First-principles data

formula, symmetry, case, functional, remark, result
LaSb2, Cmcm, +0.5% biaxial strain in the (001) plane, CHGNet 0.3.0 (machine-learned potential), doubtful: it relaxed to a cell whose proportions differ from the given one's by over 8%, total energy per atom referenced to zero strain 0.270 meV per atom; direction-averaged in-plane stress σip (positive for tension) 0.292 GPa
Co3Mn, No. 187, -, SevenNet-0 (machine-learned potential), -, volume per atom 10.4 Å³ per atom